DFT results

Crystal  Symmetry  Theory  Calculated band gap Eg [eV]
O3RuTl  P-31c  HSE  1.21
BiPaS4  Pmc21  HSE06 with spin-orbit coupling  1.05